DFT results

PET-OMAD-S (machine-learned potential) predicts that Ca3Pb [Pm-3m] (remark: doubtful: the cell and its end members may not have kept one structure) has a mixing enthalpy (reference states: Ca and Pb, both in space group Fm-3m) of -417.0 meV atom⁻¹.